Simulation summary

## h-BN in P63/mmc, Be on B's site next to interstitial H, at the measured lattice, charge 0
r²SCAN results
average partial charge from Bader analysis of 3 boron atoms 3.1 Å away from the defect center: 2.22 e
average partial charge from Bader analysis of 2 nitrogen atoms 3.6 Å away from the defect center: -2.22 e